Computed values

N12 predicts that TiNi5As in #123 has a density of states within about 0.4 eV of the Fermi level of 0.515 states/eV per atom.
BEEF-vdW predicts that ordered W0.25Mo0.75 in #223 has a density of states within about 0.4 eV of the Fermi level of 0.630 states/eV per atom.
r2SCAN gives the point defect V_Hf^{0} (site 2 of 2) in Hf3Rh2CuGaAl2 in #8 (cell size N_atoms = 27) a density of states within about 0.4 eV of the Fermi level of 0.454 states/eV per atom.
HSE12s predicts that Hf2RuSi2 in #12 has a density of states within about 0.4 eV of the Fermi level of 0.330 states/eV per atom.
r2SCAN+SOC predicts that Ta5WC6 in C2/m has a density of states within about 0.4 eV of the Fermi level of 0.345 states/eV per atom.
HSE06 predicts that the point defect Zn_Al in V7Al in #166 (1 of 4 replaced) has a density of states within about 0.4 eV of the Fermi level of 0.858 states/eV per atom.
HSE12s predicts that Ba2CuGa7 in #35 (remark: doubtful) has a density of states within about 0.4 eV of the Fermi level of 0.300 states/eV per atom.
HSE06 predicts that the point defect V_Pd^{0} (site 2 of 3) in Pd5Cu3 in #65 (cell size N_atoms = 32) has a density of states within about 0.4 eV of the Fermi level of 0.527 states/eV per atom.
rVV10 predicts that the point defect P_S (next to 2 Mo and 1 V) in V2TiMoS8 in #25 (12.5% P substitution) has a density of states within about 0.4 eV of the Fermi level of 0.460 states/eV per atom, a spin polarisation near the Fermi level of -5.32 %, a net spin moment of the cell of 1.619 μB and a largest spin moment on one atom of 1.066 μB.
SCAN+rVV10 gives Co2NiAl5 in #166 a density of states within about 0.4 eV of the Fermi level of 0.524 states/eV per atom, a spin polarisation near the Fermi level of -33.39 % and a largest spin moment on one atom of 1.732 μB.
HISS gives the point defect Pd_Co (site 4 of 7) in Co7NiCu4 in #156 (14.3% Pd substitution) (remark: doubtful: the cell isn't fully relaxed) a density of states within about 0.4 eV of the Fermi level of 0.275 states/eV per atom, a spin polarisation near the Fermi level of -19.75 %, a net spin moment of the cell of 12.99 μB and a largest spin moment on one atom of 2.234 μB.
rev-vdW-DF2 gives the point defect Cl_S (site 4 of 4) in TaW3S8 in #44 (1 of 16 replaced) a density of states within about 0.4 eV of the Fermi level of 0.166 states/eV per atom.